First-principles data

Within HSE06+D3(BJ), AsSeCl in P21/m, no. 11 is found to have a theoretical energy band gap of 1.41 eV.
Within DFT-PBEsol, RbLi2As in R-3m is found to have a formation energy of -0.57 eV per atom.
Zr3HfC in Pm-3m, no. 221 was studied in DFT-PBEsol, where its atomic volume equals 19.0 Å3/atom.
SrCaSSe in R3m was studied in DFT (r2SCAN) (remark: without LO-TO splitting), where its maximum zone-center phonon frequency (no LO-TO splitting) equals 235 cm-1.